{"compound": "amorphous oxide of In and Ga in the atomic ratio 1:5", "system": "O atom (bonded to 3 Ga; 2.71 Å from the defect) at an O vacancy (charge +2; the missing O was bonded to 4 Ga; nearest metals Ga at 2.2 Å, Ga at 2.3 Å, Ga at 3.1 Å, Ga at 3.1 Å and Ga at 3.1 Å)", "method": "r²SCAN", "remark": "such values missed their lab check; a learned potential made the glass; includes a lasting rearrangement of the glass", "¹⁷O quadrupole coupling constant (C_Q) [MHz]": 4.69, "ηQ": 0.89}
{"compound": "amorphous indium gallium zinc oxide with an atomic ratio of In:Ga:Zn = 1:4:1", "system": "O atom (bonded to 3 Ga at 1.82 to 2.01 Å), defect-free, quenched sample 6", "method": "HSE06 on r2SCAN geometries", "remark": "such values missed their lab check; a learned potential made the glass", "¹⁷O quadrupole coupling constant (C_Q) [MHz]": 3.88}
{"compound": "amorphous oxide of Ga and Zn in the atomic ratio 5:1", "system": "O atom (bonded to 3 Ga; 3.23 Å from the defect) at an O vacancy with one H 2.2 Å away (charge -1; as H on metal; the missing O was bonded to 2 Ga and 1 Zn; the metals nearest to the vacant site are Ga at 1.6 Å, Ga at 1.7 Å, Zn at 2.4 Å, Ga at 3.0 Å and Ga at 3.1 Å)", "method": "LAK on r2SCAN geometries", "remark": "such values missed their lab check; a learned potential made the glass; metals trap two of the electrons", "¹⁷O quadrupole coupling constant (C_Q) [MHz]": 5.12}